Simulation summary

Si-O bond breaking by H2O in the water-solvated Si(OH)₃-OSi(OH)₃ cluster model of SiO₂ (4 further explicit waters, in pure water, associative path) was studied in r²SCAN-D4/SMD//B3LYP-D4 (remark: this method missed its lab check), where its Gibbs free energy of the reactant complex relative to the separated reactants at 25 °C equals -8.5 kJ mol⁻¹, its G_rel of the intermediate (adduct, 25 °C, separated reactants as reference) equals 63.9 kJ mol⁻¹ and its ΔG of the product complex vs. separated reactants (25 °C) equals 8.0 kJ mol⁻¹.

the aqueous cleavage of the Si-Si bond of SiHF-Si on an edge of a ten-atom cage cut from silicon and capped with H, as on a (100) face (a cluster model of silicon) by F⁻ (3 further explicit waters, etchant at 1 mol/L, associative path) was studied in ωB97M-V/SMD//B3LYP-D4 (remark: this method missed its lab check), where its Gibbs free energy of the reactant complex relative to the separated reactants at 25 °C equals 34.4 kJ mol⁻¹, its relative Gibbs energy of intermediate 1 (adduct, 25 °C, separated reactants = 0) equals 0.6 kJ mol⁻¹, its ΔG(IM2) relative to isolated reactants (bond cleaved, new group on central atom, T = 25 °C) equals 35.7 kJ mol⁻¹, its Gibbs energy of the third activated complex (Si-O bond forming) minus the summed Gibbs energies of the individual reactants at 25 °C equals 43.9 kJ mol⁻¹, its INT3 free energy at 25 °C referenced to infinitely separated reactants (after bond scission, with a new group on the reaction center) equals 39.2 kJ mol⁻¹ and its ΔG‡ of TS4 (H transfer) measured from the separated reactants at 25 °C equals 46.9 kJ mol⁻¹.

Within LC-ωPBE-D3(BJ)/SMD//B3LYP-D4, the aqueous cleavage of the Si-N bond of Si(NH2)(OH)2-NHSiH3 (a cluster model of silicon nitride) by water (helped by H3PO4) (3 further explicit waters, etchant at 1 mol/L, associative path) (remark: this method missed its lab check) is found to have a Gibbs free energy of the reactant complex relative to the separated reactants at 25 °C of -18.6 kJ mol⁻¹, an activation free energy from the separated reactants to the first transition state (Si–O bond formation) at 25 °C of 16.4 kJ mol⁻¹, a relative Gibbs energy of intermediate 1 (adduct, 25 °C, separated reactants = 0) of -10.2 kJ mol⁻¹, a G(TS2) − G(separated reactants) for H transfer at 25 °C of -0.4 kJ mol⁻¹, a Gibbs free energy of the second intermediate (adduct) relative to the separated reactants at 25 °C of -3.6 kJ mol⁻¹ and a free energy of the third activated complex (H transfer) relative to the sum of the individual reactant free energies at 25 °C of -2.4 kJ mol⁻¹.

the aqueous cleavage of the Si-Si bond of SiH-Si across the dimer of a nine-atom cage cut from Si(100) and capped with H (a cluster model of silicon) by OH⁻ (3 further explicit waters, etchant at 1 mol/L, associative path) was studied in ωB97M-V/SMD//B3LYP-D4 (remark: this method missed its lab check), where its Gibbs free energy of the reactant complex relative to the separated reactants at 25 °C equals 30.8 kJ mol⁻¹, its activation free energy from the separated reactants to the first transition state (Si–O bond formation) at 25 °C equals 48.5 kJ mol⁻¹, its relative Gibbs energy of intermediate 1 (adduct, 25 °C, separated reactants = 0) equals 29.2 kJ mol⁻¹, its free energy of the second transition state (Si–Si bond breaking) with respect to the isolated reactants at 25 °C equals 46.0 kJ mol⁻¹, its ΔG(IM2) relative to isolated reactants (bond cleaved, new group on central atom, T = 25 °C) equals 4.6 kJ mol⁻¹ and its free energy of the third activated complex (H transfer) relative to the sum of the individual reactant free energies at 25 °C equals 18.9 kJ mol⁻¹.

Within r²SCAN-D4/SMD//B3LYP-D4, the aqueous oxidation of the Ge-Si bond of Ge(OH)2F-SiH3 (a cluster model of SiGe) by H2O2 (3 further explicit waters, etchant at 1 mol/L, multistep oxidation) (remark: this method missed its lab check) is found to have a Gibbs free energy of the reactant complex relative to the separated reactants at 25 °C of 15.2 kJ mol⁻¹, a free energy at 25 °C of the 1st intermediate, before bond scission, taking the separated reactants as zero of 29.5 kJ mol⁻¹, a free energy of the second transition state (Ge–Si bond breaking and hydrogen transfer) with respect to the isolated reactants at 25 °C of 35.7 kJ mol⁻¹, a G(INT2) − G(separated reactants) at 25 °C (bond cleaved, no new bond in its place) of -24.6 kJ mol⁻¹, a Gibbs energy of the third intermediate relative to the separated reactants (with the bond broken and nothing in its place, 25 °C) of -33.5 kJ/mol and a Gibbs energy of the fourth transition state relative to the separated reactants (Ge-O forms, O-O breaks and 3 H transfers, 25 °C) of 7.2 kJ/mol.

the aqueous cleavage of the Ge-F bond of Ge(OH)3-F by acid hydrolysis with H3O⁺ (3 further explicit waters, etchant at 1 mol/L, associative path) was studied in LC-ωPBE-D3(BJ)/SMD//B3LYP-D4 (remark: this method missed its lab check; probably too high, as the hydronium must stay beside the bond), where its Gibbs free energy of the reactant complex relative to the separated reactants at 25 °C equals 33.4 kJ mol⁻¹, its activation free energy from the separated reactants to the first transition state (Ge–O bond formation) at 25 °C equals 44.5 kJ mol⁻¹, its G_rel of the intermediate (adduct, 25 °C, separated reactants as reference) equals 38.2 kJ mol⁻¹, its ΔG‡ of TS2 (Ge–F scission with 2 H transfers, 25 °C) measured from the separated reactants equals 72.6 kJ mol⁻¹ and its ΔG of the product complex vs. separated reactants (25 °C) equals 41.9 kJ mol⁻¹.

the aqueous oxidation of the Si-C bond of Si(OSiH3)3-CH3 (a cluster model of a low-k organosilicate) by HO2⁻ (3 further explicit waters, etchant at 1 mol/L, multistep oxidation) was studied in ωB97M-V/C-PCM//B3LYP-D4 (remark: this method missed its lab check), where its Gibbs free energy of the reactant complex relative to the separated reactants at 25 °C equals 33.5 kJ mol⁻¹, its activation free energy from the separated reactants to the first transition state (Si–O bond formation) at 25 °C equals 47.4 kJ mol⁻¹, its G_rel of the intermediate (adduct, 25 °C, separated reactants as reference) equals 16.9 kJ mol⁻¹ and its ΔG of the product complex vs. separated reactants (25 °C) equals -338.3 kJ mol⁻¹.

Si-Si oxidation by H₂O₂(aq) at Si(OH)F-Si (edge of H-passivated Si10 cage, Si(100) cluster model) (3 further explicit waters, etchant at 1 mol/L, multistep oxidation) was studied in PBE0-D3(BJ)/SMD//B3LYP-D4 (remark: this method missed its lab check), where its Gibbs free energy of the reactant complex relative to the separated reactants at 25 °C equals 17.3 kJ mol⁻¹, its G_rel of the intermediate (adduct, 25 °C, separated reactants as reference) equals 47.8 kJ mol⁻¹, its ΔG‡ of TS2 for Si–O formation with Si–Si cleavage, O–O cleavage and H transfer at 25 °C, measured from the separated reactants equals 60.3 kJ mol⁻¹ and its ΔG of the product complex vs. separated reactants (25 °C) equals -487.6 kJ mol⁻¹.

the Si(OH)₃-OB(OH)₂ + HF reaction in water (Si–O cleavage, borosilicate glass cluster model) (3 further explicit waters, etchant at 1 mol/L, associative path) was studied in LC-ωPBE-D3(BJ)/SMD//B3LYP-D4 (remark: this method missed its lab check), where its Gibbs free energy of the reactant complex relative to the separated reactants at 25 °C equals 12.1 kJ mol⁻¹, its activation free energy from the separated reactants to the first transition state (Si–F bond formation) at 25 °C equals 65.7 kJ mol⁻¹, its relative Gibbs energy of intermediate 1 (adduct, 25 °C, separated reactants = 0) equals 32.4 kJ mol⁻¹, its Gibbs free energy of the second intermediate (adduct) relative to the separated reactants at 25 °C equals 34.3 kJ mol⁻¹ and its ΔG of the product complex vs. separated reactants (25 °C) equals 2.6 kJ mol⁻¹.

the aqueous cleavage of the Ti-N bond of Ti(OOH)(OH)2-NHTi(OH)3 (a cluster model of titanium nitride in peroxide) by HF (3 further explicit waters, etchant at 1 mol/L, a path on which the metal first binds the new group) was studied in LC-ωPBE-D3(BJ)/SMD//B3LYP-D4 (remark: this method missed its lab check; includes the metal's uptake of water; the metal may hold too few waters; forms with a further bridge, which can be much lower, were left out), where its Gibbs free energy of the reactant complex relative to the separated reactants at 25 °C equals 13.5 kJ mol⁻¹, its first transition-state free energy with respect to infinitely separated reactants (titanium–fluorine bond formation and hydrogen transfer, 25 °C) equals 15.0 kJ mol⁻¹, its Gibbs free energy change from the separated reactants to the bond-intact intermediate bearing a new non-water ligand on the metal center at 25 °C equals -37.2 kJ mol⁻¹, its relative free energy of TS2 at 25 °C (Ti-N cleavage, separated reactants taken as zero) equals 1.5 kJ mol⁻¹ and its ΔG of the product complex vs. separated reactants (25 °C) equals -72.3 kJ mol⁻¹.

H₃PO₄-mediated Ga–O bond scission in [Ga(OH)₃–OSi(OH)₃]⁻ (Ga silicate cluster model) in water (3 further explicit waters, etchant at 1 mol/L, a path on which the metal first binds the new group) was studied in ωB97M-V/C-PCM//B3LYP-D4 (remark: this method missed its lab check; includes the metal's uptake of water; the metal may hold too few waters; forms with a further bridge, which can be much lower, were left out), where its Gibbs free energy of the reactant complex relative to the separated reactants at 25 °C equals -30.5 kJ mol⁻¹, its activation free energy from the separated reactants to the first transition state (Ga–O bond formation) at 25 °C equals -1.3 kJ mol⁻¹, its Gibbs free energy of the first intermediate (bond intact, new non-water ligand on the metal) relative to the separated reactants at 25 °C equals -55.0 kJ mol⁻¹, its G(TS2) − G(separated reactants) for H transfer at 25 °C equals -12.3 kJ mol⁻¹, its free energy of intermediate 2, with the bond unbroken and a new non-aqua ligand on the metal centre, relative to the isolated reactants at 25 °C equals -21.2 kJ mol⁻¹ and its ΔG of the product complex vs. separated reactants (25 °C) equals -28.0 kJ mol⁻¹.

Within ωB97M-V/C-PCM//B3LYP-D4, the aqueous oxidation of the Si-Si bond of Si(OH)-Si under the dimer of a nine-atom cage cut from Si(100) and capped with H (a cluster model of silicon) by H2O2 (3 further explicit waters, etchant at 1 mol/L, multistep oxidation) (remark: this method missed its lab check) is found to have a Gibbs free energy of the reactant complex relative to the separated reactants at 25 °C of 19.8 kJ mol⁻¹, a first transition-state free energy with respect to infinitely separated reactants (silicon–oxygen bond formation and hydrogen transfer, 25 °C) of 77.5 kJ mol⁻¹, a G_rel of the intermediate (adduct, 25 °C, separated reactants as reference) of 78.4 kJ mol⁻¹, a G_rel of TS2 (Si–O formation, Si–Si and O–O scission, 3 × H transfer, 25 °C, zero at isolated reactants) of 97.7 kJ mol⁻¹ and a ΔG of the product complex vs. separated reactants (25 °C) of -494.3 kJ mol⁻¹.

the aqueous cleavage of the Si-Si bond of SiH(NH2)2-SiH3 (a cluster model of silicon-rich nitride) by OH⁻ (3 further explicit waters, etchant at 1 mol/L, associative path) was studied in LC-ωPBE-D3(BJ)/SMD//B3LYP-D4 (remark: this method missed its lab check), where its Gibbs free energy of the reactant complex relative to the separated reactants at 25 °C equals 37.6 kJ mol⁻¹, its activation free energy from the separated reactants to the first transition state (Si–O bond formation) at 25 °C equals 49.3 kJ mol⁻¹, its relative Gibbs energy of intermediate 1 (adduct, 25 °C, separated reactants = 0) equals 28.0 kJ mol⁻¹, its free energy of the second transition state (Si–Si bond breaking) with respect to the isolated reactants at 25 °C equals 44.8 kJ mol⁻¹, its ΔG(IM2) relative to isolated reactants (bond cleaved, new group on central atom, T = 25 °C) equals 8.1 kJ mol⁻¹ and its free energy of the third activated complex (H transfer) relative to the sum of the individual reactant free energies at 25 °C equals 14.0 kJ mol⁻¹.

Within ωB97M-V/C-PCM//B3LYP-D4, the reaction of HF with Si(OSiH₃)(OH)₂–OH (model compound for SiO₂) that cleaves the Si–O linkage in aqueous solution (3 further explicit waters, etchant at 1 mol/L, associative path) (remark: this method missed its lab check) is found to have a Gibbs free energy of the reactant complex relative to the separated reactants at 25 °C of 18.2 kJ mol⁻¹, a free energy of activation from the separated reactants to the first transition state at 25 °C (Si–F bond formation with 2 hydrogen transfers) of 68.0 kJ mol⁻¹, a relative Gibbs energy of intermediate 1 (adduct, 25 °C, separated reactants = 0) of 47.2 kJ mol⁻¹, a G(TS2) − G(separated reactants) for H transfer at 25 °C of 54.1 kJ mol⁻¹, a Gibbs free energy of the second intermediate (adduct) relative to the separated reactants at 25 °C of 17.8 kJ mol⁻¹ and an Int3 adduct free energy vs. free reactants (25 °C) of 19.9 kJ mol⁻¹.

the aqueous cleavage of the Ti-O bond of Ti(OH)3-OSi(OH)3 (a cluster model of a silicate of Ti) by water (3 further explicit waters, in pure water, hydrolysis) was studied in ωB97M-V/SMD//B3LYP-D4 (remark: this method missed its lab check; includes the metal's uptake of water; the metal may hold too few waters; forms with a further bridge, which can be much lower, were left out), where its Gibbs free energy of the reactant complex relative to the separated reactants at 25 °C equals -1.4 kJ mol⁻¹, its Gibbs free energy of activation for Ti–O bond cleavage at 25 °C relative to the separated reactants equals 30.7 kJ mol⁻¹ and its ΔG of the product complex vs. separated reactants (25 °C) equals 21.0 kJ mol⁻¹.

the aqueous cleavage of the Si-H bond of Si(GeH3)2F-H (a cluster model of SiGe) by water (3 further explicit waters, in pure water, associative path) was studied in ωB97M-V/SMD//B3LYP-D4 (remark: this method missed its lab check), where its Gibbs free energy of the reactant complex relative to the separated reactants at 25 °C equals 16.4 kJ mol⁻¹, its G_rel of the intermediate (adduct, 25 °C, separated reactants as reference) equals 70.5 kJ mol⁻¹, its Gibbs free energy of TS2 (Si–H bond cleavage with H transfer) relative to the separated reactants at 25 °C equals 79.6 kJ mol⁻¹ and its ΔG of the product complex vs. separated reactants (25 °C) equals -64.8 kJ mol⁻¹.

the wet-etch step in which aqueous HF₂⁻ and NH₄⁺ together break the Ti-O bond of the TiO₂ model Ti(OH)₃-OTi(OH)₃ (3 further explicit waters, etchant at 1 mol/L, its parts already together, a path on which the metal first binds the new group) was studied in PBE0-D3(BJ)/SMD//B3LYP-D4 (remark: this method missed its lab check; includes the metal's uptake of water; the metal may hold too few waters; forms with a further bridge, which can be much lower, were left out), where its Gibbs free energy of the reactant complex relative to the separated reactants at 25 °C equals 3.0 kJ mol⁻¹, its activation free energy from the separated reactants to the first transition state (Ti–F bond formation) at 25 °C equals 19.2 kJ mol⁻¹, its Gibbs free energy of the first intermediate (bond intact, new non-water ligand on the metal) relative to the separated reactants at 25 °C equals -20.8 kJ mol⁻¹, its ΔG‡(TS2) with respect to the separated reactants for Ti–F bond formation at 25 °C equals -3.6 kJ mol⁻¹, its free energy of intermediate 2, with the bond unbroken and a new non-aqua ligand on the metal centre, relative to the isolated reactants at 25 °C equals -52.7 kJ mol⁻¹ and its ΔG(TS3, Ti–O cleavage) vs. separated reactants at 25 °C equals 2.1 kJ mol⁻¹.

the aqueous cleavage of the Si-H bond of Si(OSiH3)3-H (a cluster model of silicon's native oxide) by HF2⁻ with NH4⁺ (3 further explicit waters, etchant at 1 mol/L, its parts already together, associative path) was studied in ωB97M-V/C-PCM//B3LYP-D4 (remark: this method missed its lab check), where its Gibbs free energy of the reactant complex relative to the separated reactants at 25 °C equals 40.8 kJ mol⁻¹, its activation free energy from the separated reactants to the first transition state (Si–F bond formation) at 25 °C equals 56.1 kJ mol⁻¹, its G_rel of the intermediate (adduct, 25 °C, separated reactants as reference) equals 38.9 kJ mol⁻¹, its Gibbs energy of the second transition state relative to the separated reactants (Si-F forms, Si-H breaks and H transfer, 25 °C) equals 84.6 kJ/mol and its ΔG of the product complex vs. separated reactants (25 °C) equals -82.4 kJ mol⁻¹.

Within ωB97M-V/C-PCM//B3LYP-D4, the SiF₃-N(SiH₃)₂ + HCl reaction in water (Si–N bond breaking, silicon nitride cluster model) (3 further explicit waters, etchant at 1 mol/L, its parts already together, associative path) (remark: this method missed its lab check) is found to have a Gibbs free energy of the reactant complex relative to the separated reactants at 25 °C of 32.1 kJ mol⁻¹, an activation free energy from the separated reactants to the first transition state (Si–O bond formation) at 25 °C of 53.0 kJ mol⁻¹, a relative Gibbs energy of intermediate 1 (adduct, 25 °C, separated reactants = 0) of 52.2 kJ mol⁻¹, a G(TS2) − G(separated reactants) for H transfer at 25 °C of 60.5 kJ mol⁻¹, a Gibbs free energy of the second intermediate (adduct) relative to the separated reactants at 25 °C of 59.6 kJ mol⁻¹ and a free energy of the third activated complex (H transfer) relative to the sum of the individual reactant free energies at 25 °C of 65.4 kJ mol⁻¹.

Within ωB97M-V/C-PCM//B3LYP-D4, the aqueous cleavage of the B-O bond of B(OH)2-OSi(OH)3 (a cluster model of borosilicate glass) by HF with H3PO4 (3 further explicit waters, etchant at 1 mol/L, its parts already together, associative path) (remark: this method missed its lab check) is found to have a Gibbs free energy of the reactant complex relative to the separated reactants at 25 °C of 30.7 kJ mol⁻¹, an activation free energy from the separated reactants to the first transition state (B–F bond formation) at 25 °C of 42.4 kJ mol⁻¹, a relative Gibbs energy of intermediate 1 (adduct, 25 °C, separated reactants = 0) of 33.1 kJ mol⁻¹, a G(TS2) − G(separated reactants) for H transfer at 25 °C of 31.8 kJ mol⁻¹, a Gibbs free energy of the second intermediate (adduct) relative to the separated reactants at 25 °C of 33.8 kJ mol⁻¹ and a ΔG(TS3, B–O cleavage) vs. separated reactants at 25 °C of 56.9 kJ mol⁻¹.

the oxidative reaction between the HO₂⁻ ion and the Si–H bond of Si(SiH₃)(SnH₃)(OH)–H (model cluster for SiGeSn) in aqueous medium (3 further explicit waters, etchant at 1 mol/L, multistep oxidation) was studied in r²SCAN-D4/SMD//B3LYP-D4 (remark: this method missed its lab check), where its Gibbs free energy of the reactant complex relative to the separated reactants at 25 °C equals -15.6 kJ mol⁻¹, its activation free energy from the separated reactants to the first transition state (Si–O bond formation) at 25 °C equals 20.3 kJ mol⁻¹, its G_rel of the intermediate (adduct, 25 °C, separated reactants as reference) equals -6.2 kJ mol⁻¹, its Gibbs energy of the second transition state relative to the separated reactants (H-O forms, Si-H breaks, O-O breaks and 2 H transfers, 25 °C) equals 10.6 kJ/mol and its ΔG of the product complex vs. separated reactants (25 °C) equals -448.7 kJ mol⁻¹.

Within PBE0-D3(BJ)/SMD//B3LYP-D4, Ge–Sn bond oxidation by peracetic acid in water (Ge(OH)₃–SnH₃ cluster model of GeSn) (3 further explicit waters, etchant at 1 mol/L, multistep oxidation) (remark: this method missed its lab check) is found to have a Gibbs free energy of the reactant complex relative to the separated reactants at 25 °C of 17.2 kJ mol⁻¹, a Gibbs energy of the first transition state relative to the separated reactants (Sn-O forms and Ge-Sn breaks, 25 °C) of 93.5 kJ/mol, a free-energy change at 25 °C from the separated reactants to the intermediate with the bond broken and the site left vacant of 76.6 kJ mol⁻¹, a Gibbs energy of the second transition state relative to the separated reactants (Ge-O forms, O-O breaks and H transfer, 25 °C) of 97.6 kJ/mol and a ΔG of the product complex vs. separated reactants (25 °C) of -337.7 kJ mol⁻¹.

Within ωB97M-V/SMD//B3LYP-D4, acid-promoted hydrolysis of the Si–C linkage in Si(OH)₃–CH₂CH₂SiH₃ (model compound for SiC or SiCO) with aqueous H₃O⁺ (3 further explicit waters, etchant at 1 mol/L, dissociative path) (remark: this method missed its lab check; probably too high, as the hydronium must stay beside the bond) is found to have a Gibbs free energy of the reactant complex relative to the separated reactants at 25 °C of 27.0 kJ mol⁻¹, a Gibbs energy of the first transition state relative to the separated reactants (Si-C breaks and 2 H transfers, 25 °C) of 188.9 kJ/mol, a free-energy change at 25 °C from the separated reactants to the intermediate with the bond broken and the site left vacant of 107.4 kJ mol⁻¹ and a ΔG of the product complex vs. separated reactants (25 °C) of -58.1 kJ mol⁻¹.

the Ge–Ge bond-breaking reaction of NH₄⁺/HF₂⁻ with Ge(GeH₃)(OH)₂-GeH₃, a cluster model for germanium, in water (3 further explicit waters, etchant at 1 mol/L, its parts already together, direct path with no adduct) was studied in LC-ωPBE-D3(BJ)/SMD//B3LYP-D4 (remark: this method missed its lab check), where its Gibbs free energy of the reactant complex relative to the separated reactants at 25 °C equals 16.4 kJ mol⁻¹, its Gibbs free energy change from the isolated reactants to the first transition state, where the germanium–fluorine bond forms and the germanium–germanium bond breaks, at 25 °C equals 144.9 kJ mol⁻¹, its ΔG of the intermediate vs. separated reactants (bond broken, new group bound to the center, 25 °C) equals 133.5 kJ mol⁻¹, its G(TS2) − G(separated reactants) for H transfer at 25 °C equals 129.2 kJ mol⁻¹ and its ΔG of the product complex vs. separated reactants (25 °C) equals 13.3 kJ mol⁻¹.